Task: estimate the DFT-r2SCAN result for a (110) slab of cubic TaCoPtZn (No. 216).
Answer: work function 4.76 eV

Task: estimate the DFT-r2SCAN result for the (105) surface of Re2Al (I4/mmm).
Answer: work function 4.57 eV